First-principles data

| compound | symmetry | system | theory | remark | result |
|---|---|---|---|---|---|
| SrRh6SiAs3 | P-6m2 | neutral Rh-site vacancy (V_Rh) (12-fold site), supercell size: 33 atoms | hybrid DFT (HSE06) | - | density of states within about 0.4 eV of the Fermi level 0.338 states/eV per atom |
| WMo2VS8 | P3m1 | Br substituting for S (site 4 of 8), 1 in 24 | HSE12s | - | net spin moment of the cell 1.99 μB; largest spin moment on one atom 0.763 μB |
| Fe2P2O7(010) surface | C2/m | t_film = 4.0 Å | DFT (r2SCAN) | - | theoretical band gap 1.0 eV |
| aluminum hafnium niobium oxide AlHfNbO6 | P42nm | - | MACE-MPA-0 (machine-learned potential) | - | bulk modulus 198 GPa |
| InAl4AsPSb3 | Cm | - | PET-MAD-S 1.6+D3(BJ) (machine-learned potential) | - | longitudinal speed of sound in a polycrystal 4.795 km/s; transverse speed of sound in a polycrystal 2.675 km/s; elastic Debye temperature 297.3 K |
| Pb6Se5Te | P-3m1 | - | rSCAN | - | theoretical smallest direct gap 0.713 eV |
| Ga6PAs3Sb2 | C2 | - | DD-RSH-CAM | - | theoretical widest gap near the Fermi level 0.943 eV; theoretical gap between filled and empty levels 0.943 eV |
| Pb8S5Se3 | Pmm2 | neutral Pb-site vacancy (V_Pb) (site 2 of 8), supercell size: 32 atoms, reference: pure elements | PET-OMat-S (machine-learned potential) | - | defect formation energy 1.8 eV |
| barium magnesium fluoride Ba2MgF6 | P-3m1 | - | optB88-vdW | doubtful | mean electron mass 0.87 m_e |
| intermetallic BaLa3 | R-3m | - | MS-B86bl | - | density of states within about 0.2 eV of the Fermi level 1.633 states/eV per atom; mean Fermi velocity 2.556 10⁵ m/s |
| indium aluminum arsenide In5Al2As7 | P1 | neutral antisite In on the As sublattice (In_As) (site 6 of 7), supercell size: 28 atoms | hybrid DFT (HSE06) | doubtful | net spin moment of the cell 0.000 μB |
| intermetallic TiFeCoSn | F-43m | neutral antisite Ti on the Fe sublattice (Ti_Fe), supercell size: 32 atoms | DFT (PBEsol) | doubtful | density of states within about 0.4 eV of the Fermi level 0.650 states/eV per atom; spin polarisation near the Fermi level 31.04 %; net spin moment of the cell 10.02 μB; largest spin moment on one atom 1.152 μB |
| half-Heusler LiAlSi | - | Si-site Sb (Sb_Si), substituted fraction x = 1/16 | DFT (r2SCAN) | - | theoretical gap between filled and empty levels 0.000 eV |
| aluminum gallium selenide AlGa2Se3 | P-1 | - | PET-OMat-S+D3(BJ) (machine-learned potential) | - | bulk modulus 27 GPa |
| cadmium tin telluride CdSn4Te5 | I4 | (110)-oriented surface, t_film = 13.9 Å | DFT (r2SCAN) | - | mean distance to the nearest neighbour 2.963 Å; distance between the film's outermost nuclei 12.17 Å; shortest distance between two atoms 2.887 Å |
| intermetallic HfZrInAl | P4mm | neutral Hf self-interstitial (Hf_i), supercell size: 32 atoms | DFT (r2SCAN) | - | density of states within about 0.4 eV of the Fermi level 0.615 states/eV per atom |